Crystal	Symmetry	Functional	Result
Fe2InO4	C2/m	r2SCAN+U	bulk modulus 171 GPa
orthorhombic LuNiSn	Pnma, #62	r2SCAN	colour CIELAB (L*) 73; colour CIELAB (a*) 4; colour CIELAB (b*) 4; colour CIELAB (C*) 6
rhombohedral TiMo4	R-3m, #166	r2SCAN	bulk modulus 238 GPa
Li4HfIrO6	C2	r2SCAN shifted to the HSE06 gap	refractive index at long wavelengths 2.15; electronic permittivity 4.64; refractive index at 589 nm 2.17; birefringence at long wavelengths 0.186; birefringence at 589 nm 0.228; onset of direct absorption at 1 per μm 1.62 eV